First-principles data

Crystal & Space group & Case & Functional & V/N [Å³ per atom] \\
\hline
PbGeTe4 & I422, tetragonal & under biaxial strain of +1% in the (001) plane & DFT (LDA) & 29.6 \\